Simulation summary

compound; symmetry; case; method; result
Rh8ScY3; R3m, No. 160; point defect V_Y⁰, Wyckoff 3a, (x, y, z) = (0, 0, 0.5), Y-rich chemical potentials; r²SCAN; "defect formation energy (no ionic relaxation) 3.96 eV; change in net magnetisation 0.0 μ_B"
AlCuHg2Se4; I-4, No. 82; point defect V_Al⁰, Al-rich; r²SCAN+rVV10; defect formation energy (no ionic relaxation) 4.31 eV
paraguanajuatite (Bi2Se3); -; point defect V_Bi⁰, Bi-rich; r²SCAN+rVV10; defect formation energy (no ionic relaxation) 3.51 eV
Al2AsSb; I-42d, No. 122; point defect V_Sb⁰, Sb-rich; r²SCAN+rVV10; "defect formation energy (no ionic relaxation) 4.57 eV; change in net magnetisation 1 μ_B"
Sm2SCl4; C2/c; neutral S vacancy, S-rich; r²SCAN; "defect formation energy (no ionic relaxation) 4.76 eV; change in total magnetic moment excluding 4f moments 0.0 μ_B"
Bi12SnO20; I23; neutral Bi vacancy, Bi-rich; r²SCAN; "defect formation energy (no ionic relaxation) 8.37 eV; change in net magnetisation 1 μ_B"
Ca4AsNTe; Cmcm; neutral Ca vacancy, site 4c at 0 0.4 0.25, Ca-rich; r²SCAN+rVV10; "defect formation energy (no ionic relaxation) 4.47 eV; change in net magnetisation 0.0 μ_B"
Ag4O4STe; P213, No. 198; point defect V_O⁰, Wyckoff 4a, (x, y, z) = (0.28, 0.28, 0.28), O-rich chemical potentials; r²SCAN; "defect formation energy (no ionic relaxation) 2.77 eV; change in net magnetisation 0.0 μ_B"
NiPRh; P4/nmm, No. 129; point defect V_Rh⁰, Rh-rich; r²SCAN; "defect formation energy (no ionic relaxation) 1.59 eV; change in net magnetisation 0.0 μ_B"
β′-MoO3; P21/c, No. 14; point defect V_O⁰, Wyckoff position 4e at (0.02, 0.24, 0.73), O-rich limit; r²SCAN; "defect formation energy (no ionic relaxation) 5.24 eV; change in net magnetisation 0.0 μ_B"
η-Al2NiOTi3; -; point defect V_Ni⁰, Ni-rich; r²SCAN; "defect formation energy (no ionic relaxation) 3.13 eV; change in net magnetisation 0.0 μ_B"
Cu3Ni; Pm-3m, No. 221; point defect V_Ni⁰, Ni-rich; r²SCAN; "defect formation energy (no ionic relaxation) 1.06 eV; change in net magnetisation 0.0 μ_B"